Simulation summary

Y2Pt2Ga3 in C2/m by r2SCAN meta-GGA => calculated band gap 0.00 eV
LiMn2(PO4)2·2H2O in P1 by HSE06 hybrid DFT => calculated band gap 2.30 eV
Ca3EuSb2O in I4mm by HSE06 hybrid DFT => calculated band gap 0.92 eV
FeGeOTe in Pbcm by HSE06 hybrid DFT => calculated band gap 0.84 eV
NpCaP2 in R-3m by HSE06 hybrid DFT => calculated band gap 1.13 eV
ReK2Rb3O6 in C2/m by HSE06 hybrid DFT => calculated band gap 3.75 eV
C14H12O6S3 in C2/c by r2SCAN+rVV10 => calculated band gap 1.88 eV
C10H11F4N3O6 in C2 by HSE06 hybrid DFT => calculated band gap 5.72 eV
RbNbWO6 in Imma by HSE06 hybrid DFT => calculated band gap 4.09 eV
HfVCl6 in P-31c by r2SCAN+U+rVV10 => calculated band gap 2.40 eV
CuHPO3·2H2O in P212121 by HSE06 hybrid DFT => calculated band gap 4.39 eV
PuInBa2O6 in P-1 by HSE06 hybrid DFT => calculated band gap 2.71 eV